[DFT-PBEsol] HfRu3Zr2(10-10) (space group P-3m1), t_film = 7.9 Å: work function = 3.65 eV
[hybrid DFT (HSE06)] FeSc5(100) (space group C2/m), t_film = 10.2 Å: work function = 3.10 eV
[hybrid DFT (HSE06)] Ge3LaPt(100) (space group P2/m), t_film = 17.0 Å: work function = 4.13 eV
[rMS-RPBEl] Mg3RuRh2Sn3 (space group P-62m), (10-10) surface, 6.5 Å film: work function = 4.07 eV
[BEEF-vdW] AsMnS4, Ge_{As} in a sheet, 1 of 6 replaced: work function = 5.91 eV
[DFT-PBEsol] BiGePd(001) (space group C2/m), t_film = 15.0 Å (remark: doubtful): work function = 4.12 eV
[r2SCAN+D3(BJ)] S5Sc6(110) (space group C2/m), t_film = 15.5 Å: work function = 2.91 eV
[hybrid DFT (HSE06)] TaNb2VC2 (space group P3m1), (11-20) surface, 7.7 Å film: work function = 3.35 eV
[DFT-PBEsol] Rh8Sn(001) (space group I4/mmm), t_film = 5.8 Å: work function = 5.03 eV
[HISS] AsPdRh(100) (space group P4/nmm), t_film = 5.8 Å: work function = 4.79 eV
[DFT-PBEsol] BaRuIrAs2 (space group I-4m2), (100) surface, 6.1 Å film: work function = 3.89 eV
[SCAN+rVV10] GaAlAs2 (space group P-3m1), (11-20) surface, 9.4 Å film (remark: doubtful: the cell's symmetry or starting geometry may have kept it from a lower structure): work function = 5.37 eV
[DFT (r2SCAN)] SiTaW(010) (space group Ima2), t_film = 12.0 Å: work function = 3.87 eV
[PBEsol+D3(BJ)] AuCuIn, (001) film, about 14 Å thick (on the ordered crystal's own axes), with Sn for the outermost In (remark: doubtful): work function = 4.45 eV
[r2SCAN+SOC] Ag5BiTe6(010) (space group C2/m), t_film = 6.2 Å: work function = 4.83 eV
[hybrid DFT (HSE06)] Ni4Al (space group I4/m), (001) surface, 7.1 Å film: work function = 4.56 eV
[DFT (r2SCAN)] SrMg2PtGe (space group I4mm), (100) surface, 6.6 Å film: work function = 3.35 eV
[DFT (r2SCAN)] Hf5S7Se3, As_{S} (site 6 of 7) in a sheet, 1 of 14 replaced: work function = 6.20 eV
[DFT (r2SCAN)] Ba2O(100) (space group P4/nmm), t_film = 12.6 Å: work function = 2.05 eV
[r2SCAN+SOC] AsBaSc(101) (space group P4/nmm), t_film = 11.9 Å: work function = 2.27 eV
[hybrid DFT (HSE06)] V4WRu (space group P4/mmm), (110) surface, 8.4 Å film: work function = 4.79 eV
[hybrid DFT (HSE06)] Au2Mg8Pd(001) (space group Immm), t_film = 12.5 Å: work function = 3.85 eV
[hybrid DFT (HSE06)] FeIr2(11-20) (space group P-3m1), t_film = 5.3 Å: work function = 4.60 eV
[hybrid DFT (HSE06)] Ge2RuSc6(10-10) (space group P-62m), t_film = 12.5 Å: work function = 2.87 eV
[DFT (r2SCAN)] Ir3Y2Zr(10-10) (space group P6_3/mmc), t_film = 9.8 Å: work function = 3.43 eV
[hybrid DFT (HSE06)] AgAl4Ni3(110) (space group P4/mmm), t_film = 4.1 Å: work function = 4.67 eV
[MS-PBEl] IrNbSr(100) (space group P4/nmm), t_film = 4.5 Å: work function = 2.26 eV
[DFT-PBEsol] MgCN2 (magnesium cyanamide) (space group R-3m), (10-10) slab, t_film = 7.5 Å: work function = 4.28 eV
[hybrid DFT (HSE06)] ZrPtSi (space group P63mc), (10-10) surface, 7.3 Å film: work function = 4.91 eV
[hybrid DFT (HSE06)] CoFe3Ta2, thin (10-10)-oriented layer, film thickness ~12 Å, plane indexed on the ordered lattice, Mn replacing the outermost Fe atoms (remark: doubtful): work function = 4.23 eV
[TM] Al6Ti(100) (space group C2/m), t_film = 4.7 Å: work function = 3.94 eV
[DFT-PBEsol] HfPdZn2(110) (space group F-43m), t_film = 4.4 Å: work function = 4.39 eV